{"compound": "amorphous SiO2 with 4.1 OH per nm²", "system": "surface O atom (bonded to Si, and to Si of the adsorbate; 0.3 Å below the adsorbate-free surface's top heavy atom; one of 2 alike) beside the adsorbed product of the step O-H* + O-SiH(NMe2)2* → (O)2SiH(NMe2)* + HNMe2 (earlier: SiH(NMe2)3 binds at O-H and loses NMe2 as HNMe2), coverage 0.69 per nm²", "method": "PBEsol ΔSCF on r2SCAN+rVV10 geometries", "remark": "its lab check passed, but had no case like this; one small patch, and a learned potential made the glass; the surface is metastable, as it has a lower form; the product may have lower forms", "O 1s core-level binding energy (CLBE, from the surface's pre-adsorption vacuum level, aligned to one measured peak) [eV]": 538.11, "O 1s chemical shift referenced to the substrate's own O 1s line [eV]": -0.05}